KSbP2S6 (space group P1) / r2SCAN / density ρ 2.49 g/cc / formation energy ΔE_cp relative to the most competing phases 47 meV atom⁻¹ / cohesive energy per atom 3.32 eV atom⁻¹